DFT results

With ωB97M-V//ωB97X-D3(BJ), we obtain for the gas-phase DEA channel TeBr(NH2) + e⁻ → TeBr + NH2⁻ (remark: not checked against measurements) a thermochemical reaction threshold ΔE(0 K) of 1.60 eV. With r2SCAN-D4//ωB97X-D3(BJ), we obtain for the gas-phase DEA channel Zn(SiH3)2 + e⁻ → Zn(SiH3) + SiH3⁻ (remark: not checked against measurements) a thermochemical reaction threshold ΔE(0 K) of 1.42 eV. Calculations on the ionizing collision of an electron with a free SiHFClBr molecule producing SiHClBr + F⁺ + 2e with B2GP-PLYP-D3(BJ)//ωB97X-D3(BJ) (remark: not checked against measurements) yield a thermochemical reaction threshold ΔE(0 K) of 23.87 eV. Calculations on the gas-phase dissociative ionization e⁻ + B(allyl)Cl2 → B(allyl)Cl + Cl⁺ + 2 e⁻ with B2GP-PLYP-D3(BJ)//ωB97X-D3(BJ) (remark: not checked against measurements) yield a thermochemical reaction threshold ΔE(0 K) of 17.46 eV.